DFT results

According to r2SCAN+rVV10, B1-phase GaN with Mg occupying 4.17% and Ta occupying 2.08% of cation sites (0 GPa, Ga45Mg2TaN48 quasirandom supercell, single configuration) has an effective coordination number of Ga of 6.0, a mean bond length of Ga of 2.106 Å, an effective coordination number of Ta of 6.0, a mean bond length of Ta of 2.090 Å, an effective coordination number of Mg of 6.0 and a mean bond length of Mg of 2.186 Å.
According to r2SCAN+rVV10, ZB GaN containing 4.17% strontium and 4.17% tin (cation basis) (0 GPa, Ga44Sr2Sn2N48 quasirandom supercell, single configuration) has an effective coordination number of Ga of 4.0, a mean bond length of Ga of 1.951 Å, an effective coordination number of Sn of 4.0, a mean bond length of Sn of 2.057 Å, an effective coordination number of Sr of 4.0 and a mean bond length of Sr of 2.336 Å.
At the r2SCAN+rVV10 level, ZB GaN containing 6.25% magnesium and 2.08% tungsten (cation basis) (0 GPa, Ga44Mg3WN48 quasirandom supercell, single configuration) shows an effective coordination number of Ga of 4.0, a mean bond length of Ga of 1.945 Å, an effective coordination number of Mg of 3.9, a mean bond length of Mg of 2.038 Å, an effective coordination number of W of 4.0 and a mean bond length of W of 1.870 Å.
At the r2SCAN+rVV10 level, antipolar orthorhombic (Pbca) Hf0.5Zr0.5O2 with Ga on 9.38% of the cation sites and P on 9.38% of the cation sites (stress-free, one quasi-random Hf13Zr13Ga3P3O64 cell) shows an effective coordination number of Ga of 5.0, a mean bond length of Ga of 1.969 Å, an effective coordination number of Hf of 6.5, a mean bond length of Hf of 2.120 Å, an effective coordination number of Zr of 6.4 and a mean bond length of Zr of 2.132 Å.